First-principles data

Crystal; Symmetry; Functional; Result
rhombohedral BaUCl₆; R-3, #148; r2SCAN+U; "size of the spin moment per uranium atom with spin-orbit interaction included 1.78 μB; net spin magnetic moment including spin–orbit interaction 1.90 μB per formula unit"
rhombohedral Rb₃InPu₃S₈; R-3m, #166; r2SCAN+rVV10; "size of the spin moment per plutonium atom with spin-orbit interaction included 4.32 μB; net spin magnetic moment including spin–orbit interaction 13.56 μB per formula unit"
Ta2VPt; Ama2; r²SCAN; size of the spin moment per vanadium atom with spin-orbit interaction included 0.94 μB
monoclinic Na₃Np₂PuSe₆; C2/m, #12; r2SCAN+rVV10; "size of the spin moment per neptunium atom with spin-orbit interaction included 3.56 μB; size of the spin moment per plutonium atom with spin-orbit interaction included 4.72 μB; net spin magnetic moment including spin–orbit interaction 12.61 μB per formula unit"
monoclinic Ag₂MnV₂Te₆; C2/m, #12; r2SCAN+rVV10; "size of the spin moment per manganese atom with spin-orbit interaction included 3.87 μB; size of the spin moment per vanadium atom with spin-orbit interaction included 2.11 μB; size of the spin moment per tellurium atom with spin-orbit interaction included 0.15 μB; net spin magnetic moment including spin–orbit interaction 7.51 μB per formula unit"
tetragonal K₂CuHgF₆; I4/m, #87; r²SCAN; "size of the spin moment per copper atom with spin-orbit interaction included 0.76 μB; net spin magnetic moment including spin–orbit interaction 1.00 μB per formula unit"
monoclinic Rb₂Y₂NpS₆; C2/m, #12; r2SCAN+rVV10; size of the spin moment per neptunium atom with spin-orbit interaction included 2.77 μB
orthorhombic HfFeIr; Imma, #74; r²SCAN; "size of the spin moment per hafnium atom with spin-orbit interaction included 0.19 μB; size of the spin moment per iron atom with spin-orbit interaction included 2.75 μB; size of the spin moment per iridium atom with spin-orbit interaction included 0.26 μB; net spin magnetic moment including spin–orbit interaction 2.63 μB per formula unit"
cubic TiMnRhIr; F-43m, #216; r²SCAN; "size of the spin moment per manganese atom with spin-orbit interaction included 3.95 μB; size of the spin moment per rhodium atom with spin-orbit interaction included 0.54 μB; size of the spin moment per iridium atom with spin-orbit interaction included 0.35 μB; net spin magnetic moment including spin–orbit interaction 4.94 μB per formula unit"
triclinic Y₄FeSn; P-1, #2; r²SCAN; "size of the spin moment per iron atom with spin-orbit interaction included 2.47 μB; net spin magnetic moment including spin–orbit interaction 0.93 μB per formula unit"
monoclinic KLi₂UBr₆; C2/c, #15; r2SCAN+U; "size of the spin moment per uranium atom with spin-orbit interaction included 2.67 μB; net spin magnetic moment including spin–orbit interaction 2.90 μB per formula unit"
TlSr3NiO6; C2/c; r2SCAN+U; "size of the spin moment per nickel atom with spin-orbit interaction included 0.99 μB; net spin magnetic moment including spin–orbit interaction 1.00 μB per formula unit"